First-principles data

At the r2SCAN-D4/SMD//B3LYP-D4 level, the wet-chemical oxidation by aqueous ClO⁻ of the Si-Si bond of SiF2-Si on a Si(100)-like edge of a 10-atom Si cage cluster passivated with H (microsolvated by 3 additional waters, 1 mol/L etchant, concerted oxidation) (remark: this method missed its lab check; rough, as its top isn't a saddle; only the oxidant's O transfer was searched, and its Cl transfer may be much faster) shows a Gibbs energy barrier at 25 °C (largest rise from the reactants or any minimum reached first) of 34.8 kJ/mol and a log10 of the Eyring rate per bond in s⁻¹ (25 °C, 1 mol/L of etchant) of 6.7.

At the optB86b-vdW on r2SCAN geometries level, the Ag(i) defect in NiSi2 in Fm-3m, #225 (remark: not checked against measurements; it pushes an atom of Si off its site) shows a solution energy (against bulk Ag) of 4.00 eV.

According to DD-r2SCAN, the Au(Si) defect in β-SiC (total spin moment of 3 μB in the 0 charge state and 2 μB in the -1 charge state) (remark: the spin is unsure) has a mass-weighted displacement ΔQ between the charge states (0/-1) of 1.12 amu^½ Å and a largest displacement of an atom between the charge states (0/-1) of 0.06 Å.

At the optB88-vdW//rev-vdW-DF2 level, CHNH2(ads) → CNH2(ads) + H(ads) on Al-terminated Ni2Al3(10-11) (remark: not checked against measurements) shows a reaction energy (each species adsorbed separately) of 0.04 eV.

According to r2SCAN+rVV10, an O atom (in C5CrO5; bonded to C; O-C 1.14 Å; one of 2 alike) of the adsorbed product of the step Cr(CO)6 → Cr(CO)5* + CO on hydroxylated m-HfO2(-111) slab with 2.3 singly coordinated and 2.3 bridge-bonded OH groups per nm² of surface (θ = 0.76 nm⁻²) (remark: the product may have lower forms) has a height above the adsorbate-free surface's top heavy atom of 2.9 Å.

At the rev-vdW-DF2 level, the H adatom on the stepped Ru(10-15) surface (H coverage 9.9 atoms/nm² (10 per cell), most weakly bound adatom at its most stable site, the rest staying adsorbed) shows a vibrational frequency of H in the fixed host (lowest of three modes) of 726 cm⁻¹, a vibrational frequency of H in the fixed host (middle of three modes) of 738 cm⁻¹ and a vibrational frequency of H in the fixed host (highest of three modes) of 1150 cm⁻¹.

According to r2SCAN+rVV10, Ge dangling bond with two Ge and one O back bonds near the Ge(001)/GeO2 interface (0.9 Å into the Ge from interface 1, total charge 0, reaction: Ge-H + NH3 → Ge-NH2 + H2) (remark: one path at one site in one model; the bonds that change differ from those named; an end point may not be fully relaxed; may include a change elsewhere in the stack; not checked against measurements) has an energy of the final state relative to the neutral passivated site alone and NH3 in the gas of -0.35 eV.

At the r2SCAN+rVV10 level, titanium-doped Hf0.5Zr0.5O2, antipolar orthorhombic phase (Pbca), dopant concentration 12.5% of cation sites (-2% biaxial strain relative to the polar phase's (111) plane, lowest-energy orientation for this phase, one Hf14Zr14Ti4O64 SQS cell) shows an effective coordination number of O of 3.4 and a mean bond length of O of 2.107 Å.

At the r2SCAN level, a Ga atom (bonded to 4 O; 2.49 Å from the defect) at an O vacancy (charge +2; the missing O was bonded to 3 Ga; nearest metals Ga at 1.8 Å, Ga at 2.5 Å, Ga at 2.5 Å, Ga at 2.5 Å and Ga at 3.1 Å) in amorphous Ga2O3 (remark: such values missed their lab check; a learned potential made the glass; includes a lasting rearrangement of the glass) shows a quadrupole coupling C_Q of ⁷¹Ga of -13.7 MHz and a field-gradient asymmetry η of 0.76.

According to HSE06, interstitial Ru in diamond cubic Si in Fd-3m (net spin 1 μB at charge +1 and 2 μB at charge 0) (remark: from an extrapolated curve; such barriers missed their lab check, and real ones can be far lower) has a classical capture barrier from the configuration-coordinate curves (hole capture at charge 0) of 0.06 eV.

At the r2SCAN level, C_O-H complex near the a-HfO2/a-InGaZnO4 interface (1.0 Å deep in a-InGaZnO4, measured from interface 2) (remark: one site in one model; includes a wider rearrangement of the stack; the passivant doesn't stay bonded at the defect; an unsure charge correction; not checked against measurements) shows a binding energy (positive if bound) relative to interstitial H 5.8 Å into the amorphous InGaZnO4 (Fermi level at the VBM of amorphous InGaZnO4) of -0.81 eV, a binding energy (positive if bound) relative to interstitial H 5.8 Å into the amorphous InGaZnO4 (Fermi level at mid-gap of amorphous InGaZnO4) of -0.81 eV and a binding energy (positive if bound) relative to interstitial H 5.8 Å into the amorphous InGaZnO4 (Fermi level at the CBM of amorphous InGaZnO4) of -0.47 eV.

At the r2SCAN+rVV10 level, an N atom (in C8H25HfN4; bonded to 2 C and Hf; one of 2 alike) of reacted Hf(NMe2)4 (turned into C8H26HfN4O (with H2O from the slab, on Ge and O)) on Ge(100)(2×1) with 0.5 ML OH and 0.5 ML H paired on each dimer, with OH confined to one side of the row (θ = 0.78 nm⁻²) (remark: other products may be lower) shows a bond length N-C of 1.45 Å, a bond length N-Hf of 2.12 Å and a height above the adsorbate-free surface's top heavy atom of 2.3 Å.